Calculated properties

crystal	space group	case	functional	result
HgScAu₂Si₂	Amm2, #38	-	r²SCAN+SOC	density of states within about 0.4 eV of the Fermi level 0.281 states/eV per atom
Cd₄Cu₄As₃P	I4mm, #107	-	HSE06	density of states within about 0.4 eV of the Fermi level 0.198 states/eV per atom
NbAgCo₃Ni	R3m, #160	-	r²SCAN	density of states within about 0.4 eV of the Fermi level 0.806 states/eV per atom; spin polarisation near the Fermi level -36.32 %; largest spin moment on one atom 1.658 μB
Zr2Ta3Al	Cmmm	-	PBEsol	density of states within about 0.4 eV of the Fermi level 1.145 states/eV per atom; shear modulus (Hill average) 34.52 GPa; Young's modulus (Hill average) 96.15 GPa; highest zone-centre vibration of the computed cell 313.0 cm⁻¹; Poisson's ratio (Hill average) 0.393; longitudinal speed of sound in a polycrystal 4.181 km/s
Zr₄Ti₄SiGe₃	I4mm, #107	-	HISS	density of states within about 0.4 eV of the Fermi level 0.566 states/eV per atom; energy of mixing from ZrTiSi and ZrTiGe in the P4/nmm structure -0.309 meV/atom
IrGe	P6₃/mmc, #194	-	r²SCAN	density of states within about 0.4 eV of the Fermi level 0.361 states/eV per atom; highest zone-centre vibration of the computed cell 226.4 cm⁻¹
TaCo₃Al₂	P4/mmm, #123	-	TM	density of states within about 0.4 eV of the Fermi level 0.539 states/eV per atom
Ta₆Mn₄CoPd	I4/mmm, #139	-	r²SCAN	density of states within about 0.4 eV of the Fermi level 0.554 states/eV per atom; spin polarisation near the Fermi level 9.52 %; largest spin moment on one atom 1.700 μB
MgInGa4S8	F-43m	-3% uniaxial strain along [111]	MVS	density of states within about 0.4 eV of the Fermi level 0.171 states/eV per atom
Fe3GaSi2	P6/mmm	+1.6% biaxial strain in the (0001) plane, other dimensions held	TM	density of states within about 0.4 eV of the Fermi level 0.469 states/eV per atom; largest spin moment on one atom 1.667 μB
YHfIr₂	P4/mmm, #123	-	HSE06	density of states within about 0.4 eV of the Fermi level 0.431 states/eV per atom
Nb2TaV3	R-3m	-	r²SCAN+D3(BJ)-ATM	density of states within about 0.4 eV of the Fermi level 1.204 states/eV per atom; energy of mixing from NbV2 and NbTa2 in the Fd-3m structure 9.377 meV/atom
Hf₃TaS₆Te₂	C2/m, #12	-	optB88-vdW	density of states within about 0.4 eV of the Fermi level 0.359 states/eV per atom
HfNb₂C₃	P-3m1, #164	-	LAK	density of states within about 0.4 eV of the Fermi level 0.260 states/eV per atom
Cu₃SbS₄	P-43m, #215	-	LDA	density of states within about 0.4 eV of the Fermi level 0.332 states/eV per atom
RhCd2Zn3	P4/mmm	-	HSE06	density of states within about 0.4 eV of the Fermi level 0.267 states/eV per atom
La₄Pt₃O₈	I4/mmm, #139	-	LDA	density of states within about 0.4 eV of the Fermi level 0.166 states/eV per atom
ZrNiSi	Pnma, #62	-	PBEsol	density of states within about 0.4 eV of the Fermi level 0.484 states/eV per atom; shear modulus (Hill average) 106.1 GPa; Young's modulus (Hill average) 265.1 GPa; Poisson's ratio (Hill average) 0.249; longitudinal speed of sound in a polycrystal 6.858 km/s; transverse speed of sound in a polycrystal 3.967 km/s
TaNb₂Au₆Al₃	Cmmm, #65	-	HSE06	density of states within about 0.4 eV of the Fermi level 0.390 states/eV per atom
Nb2CoIr	P4/mmm	-	r²SCAN	density of states within about 0.4 eV of the Fermi level 0.928 states/eV per atom; highest zone-centre vibration of the computed cell 266.2 cm⁻¹; energy of mixing from NbIr and NbCo in the P4/mmm structure 3.013 meV/atom
TiSn₃Se₈	P2/m, #10	+1.2% [100] uniaxial strain	rev-vdW-DF2	density of states within about 0.4 eV of the Fermi level 0.338 states/eV per atom; energy relative to the unstrained cell 0.920 meV/atom; uniaxial stress, positive in tension 0.967 GPa
Cu5NiCo2	I4/mmm	-	PBEsol	density of states within about 0.4 eV of the Fermi level 1.193 states/eV per atom; spin polarisation near the Fermi level -70.68 %; shear modulus (Hill average) 63.66 GPa; Young's modulus (Hill average) 171.5 GPa; highest zone-centre vibration of the computed cell 288.1 cm⁻¹; largest spin moment on one atom 1.443 μB
Zr3AlC2 MAX phase	P63/mmc	-	r²SCAN	density of states within about 0.4 eV of the Fermi level 0.266 states/eV per atom
Ru₂Rh₄In₅Ga	I4mm, #107	-	SCAN+rVV10	density of states within about 0.4 eV of the Fermi level 0.376 states/eV per atom